DFT results

| Crystal | Symmetry | System | Method | Remark | Result |
|---|---|---|---|---|---|
| SrLi₃ | No. 225 | - | DFT (PBEsol) | - | B0 13 GPa |
| Be₁₂Ti | No. 139 | neutral missing Be atom (VBe) (14-fold site), 52-atom cell, Be-rich | DFT (r2SCAN) | - | ΔEf 1.7 eV |
| germanium carbide (GeC) | No. 166 | (11-20) slab, 6.5 Å film | DFT (PBE) | - | specific surface energy 1.3 J/m² |
| ordered Hf₀.₇₅Zr₀.₂₅Se₂ | No. 12 | 2D sheet, 2 layers | DFT (LDA) | - | electron affinity χ 5.4 eV |
| Pt2Mo-type VNi2 | Immm | (100) surface, 6.3 Å film | DFT (PBEsol) | doubtful: it includes the strain energy of another functional's geometry | specific surface energy 2.9 J/m² |
| BGaAlP₃ (010) surface | No. 44 | 7.2 Å film | DFT (PBEsol) | - | mean nearest-neighbour distance 2.152 Å; film thickness (nucleus to nucleus) 5.842 Å; shortest interatomic distance d_min 1.925 Å |
| ordered Mg₀.₅Cd₀.₅I₂ | - | neutral Mg-on-Cd antisite defect (MgCd) in a sheet, 36-atom cell | DFT (r2SCAN) | - | E_vac − E_VBM 6.6 eV |
| BiCuSeO | P4/nmm | (100) surface, 5.9 Å film | DFT (PBE) | - | mean nearest-neighbour distance 2.317 Å; film thickness (nucleus to nucleus) 4.503 Å; shortest interatomic distance d_min 2.192 Å |
| Al₂HfMoO₈ | No. 8 | - | PET-OMat-S+D3(BJ) (machine-learned potential) | - | average volume per atom 12 Å3/atom |
| WTiSe2Te2 | P-6m2 | neutral W-on-Ti antisite, 24-atom cell, from the pure elements | PET-MAD-S 1.6 (machine-learned potential) | doubtful: it includes the strain energy of another functional's geometry | ΔEf 1.7 eV |
| PbSnSe₂Te | No. 160 | I on the Te site (ITe), 1 in 7 | rVV10 | - | ΔE_sub -1.1 eV |
| NbWO₄ (100) surface | No. 65 | 10.5 Å film | DFT (r2SCAN) | - | N(E) within ~0.2 eV of EF 0.454 states/eV per atom |